## hexagonal Ti3V2Si3 in P63/mcm
PBEsol, quasi-harmonic to first order results
CTE ∥ c at room temperature (PBEsol): 10.2 ppm/K